Calculated properties

We ran hybrid DFT (HSE06) on GaInLa2 (Fm-3m, No. 225) and found that its N(E) within ~0.2 eV of EF is 0.338 states/eV per atom and its mean Fermi speed is 5.792 10⁵ m/s.

When GeHf4Si3 (Pm, No. 6) (using the Pt4Si3Ge cell parameters) is calculated with DFT (PBEsol), the N(E) within ~0.2 eV of EF is 0.287 states/eV per atom.